{"compound": "ordered Si0.5Ge0.5", "space_group": "P6_3mc, #186", "method": "PBE", "lowest ω_opt(Γ) (< 0 if imaginary) [cm-1]": 46.77}
{"compound": "Ga5P2As2Sb", "space_group": "R3m", "method": "GFN1-xTB (tight binding)", "lowest ω_opt(Γ) (< 0 if imaginary) [cm-1]": 26.81}